Simulation summary

The reaction O-H* + Cu(hfac)2 → O-Cu(hfac)* + Hhfac (Cu(hfac)2 = bis(hexafluoroacetylacetonato)copper) at a full inhibitor layer of (dimethylamino)trimethylsilane (bound by SiMe3(NMe2) + H* → SiC3H9* + C2H7N; 0.7 per nm²) on methylated a-SiO2 representing SiOCH, with surface densities of 2.8 nm⁻² for Si-CH3 and 1.4 nm⁻² for OH (slab cell with a surface area of 1.45 nm²) was studied in optB88-vdW//r2SCAN+rVV10 (remark: not checked against measurements; one patch of a glass that a learned potential made; the slab may have a lower form), where its reaction energy (from the separated reactants to the separated products) equals 0.96 eV.
The reaction [C6H6N]* + MoO2Cl2 → Cl* + [C6H6N]MoO2Cl at a full inhibitor layer of aniline (bound by aniline + NH2* → C6H6N* + NH3; 3.8 per nm²), less one molecule per cell, on aminated monoclinic HfO2(001), with 3.8 bridging NH2 and 3.8 bridging OH per nm² (1.06 nm² cell) was studied in rev-vdW-DF2//r2SCAN+rVV10 (remark: not checked against measurements; in the adsorbed product the ligand only bridges to the surface; the slab has a lower form), where its reaction energy (from the separated reactants to the adsorbed products) equals -0.90 eV.
Within rev-vdW-DF2//r2SCAN+rVV10, the reaction C8H17S* + H2 → OctSH + H* at a full inhibitor layer of 1-octanethiol (bound by OctSH → C8H17S* + ½ H2; 6.1 per nm²) on clean Cu(111) surface (slab cell with a surface area of 1.48 nm²) (remark: r2SCAN+rVV10 missed its lab check on layers' densities and losses) is found to have a reaction energy (from the separated reactants to the adsorbed products) of 0.75 eV, a reaction energy (from the separated reactants to the separated products) of 2.11 eV, a reaction energy (from the separated reactants to the separated products, with the surface annealed) of 1.88 eV and a desorption energy of the gaseous product of 1.36 eV.
Within r2SCAN+rVV10, the reaction Ru(tmm)(CO)3 → Ru(tmm)(CO)3* (between the inhibitors; Ru(tmm)(CO)3 = tricarbonyl(trimethylenemethane)ruthenium) at a full inhibitor layer of (3-aminopropyl)triethoxysilane (bound by APTES → SiC9H22NO3* + ½ H2; 1.3 per nm²) on clean Ru(0001) surface (slab cell with a surface area of 1.57 nm²) (remark: not checked against measurements) is found to have a reaction energy (from the separated reactants to the adsorbed products) of -2.68 eV.
Within RPBE//r2SCAN+rVV10, the reaction Ru(tmm)(CO)3 → C7H5O3Ru* + H* (by C-H scission, on the surface's metal atoms; Ru(tmm)(CO)3 = tricarbonyl(trimethylenemethane)ruthenium) on W(110) + (2×1)-O(3-fold hollow) at θ = 1/2 (slab cell with a surface area of 1.13 nm²) (remark: not checked against measurements) is found to have a reaction energy (from the separated reactants to the adsorbed products) of 1.03 eV.
The reaction C5H14NSi* → CH2* + C4H12NSi* at a full inhibitor layer of (dimethylamino)trimethylsilane (bound by SiMe3(NMe2) → SiC5H14N* + ½ H2; 1.8 per nm²) on clean Pt(111) surface (slab cell with a surface area of 1.67 nm²) was studied in rev-vdW-DF2//r2SCAN+rVV10 (remark: r2SCAN+rVV10 missed its lab check on layers' densities and losses; the products may lie far above their lowest places), where its reaction energy (to the adsorbed products) equals 0.02 eV.
Within r2SCAN+rVV10, the reaction N-H* + Mo(PhEt)2 → N-Mo(PhEt)(PhEt·H)* (Mo(PhEt)2 = bis(ethylbenzene)molybdenum) on β-Si3N4(0001) with 6.0 OH and 6.0 NH per nm² (1.50 nm² cell) (remark: not checked against measurements; a structure isn't fully relaxed; the path runs on past a lower product; the slab has a lower form) is found to have a reaction energy (from the separated reactants to the adsorbed products) of 3.68 eV.
The reaction MoCl5 → MoCl4* + Cl* at a full inhibitor layer of bis(dimethylamino)dimethylsilane (bound by SiMe2(NMe2)2 + H* → SiC4H12N* + C2H7N; 2.0 per nm²), less one molecule per cell, on amorphous MoO3 with 4.1 OH/nm² (model of the native oxide on Mo) (slab cell with a surface area of 1.46 nm²) was studied in HSE06-D3(BJ)//r2SCAN+rVV10 (remark: not checked against measurements; a surface atom is drawn up, over an unknown barrier; its electronic state is in doubt; one patch of a glass that a learned potential made; the reference layer relaxed to a lower form), where its reaction energy (from the separated reactants to the adsorbed products) equals -0.91 eV.